Computed values

| crystal | space group | experiment | functional | dν/dP of the highest-wavenumber mode [cm-1/GPa] | Grueneisen coefficient of the highest-lying vibrational mode | min. Grüneisen γ (modes ≥ 50 cm-1) | bulk modulus B [GPa] |
|---|---|---|---|---|---|---|---|
| rocksalt hafnium(IV) carbide | - | bulk modulus 241 GPa (298 K) | r²SCAN | 3.8 | 2.22 | 2.22 | 245 |
| cubic Ce3Tl | Pm-3m | - | r²SCAN | 2.1 | 0.80 | 0.2 | 40 |